According to DD-PBE0 on HSE06 geometries, the N–vacancy complex (NO–VO) in α-alumina (R-3c, no. 167) (charge +2, spin 1/2, about C1 symmetry, nucleus: Al with 4 O at 1.80 to 1.92 Å and 1 N at 1.92 Å, 1.92 Å from the atom with the most spin) has a quadrupole coupling constant C_Q(²⁷Al) of 10.3 MHz and a Voronoi atomic spin population ρ of -0.005 electrons.